| Formula | Space group | Case | Functional | Remark | DOS within ~0.4 eV of EF [states/eV per atom] |
|---|---|---|---|---|---|
| monoclinic Y₈C₄Bi | C2/m | - | DFT (r2SCAN) | - | 0.677 |
| Hf2TiSe3Te3 | P3m1 | - | MS-PBEl | doubtful | 0.252 |
| rhombohedral HfZr₇C₄N | R3m | - | r2SCAN+SOC | doubtful: the average over energy may be far from the value at the Fermi level itself, and can even change the other way | 0.355 |
| Ag3AsSe4 | P-43m | S substituting for Se, 1 in 16 | DFT (PBEsol) | - | 0.476 |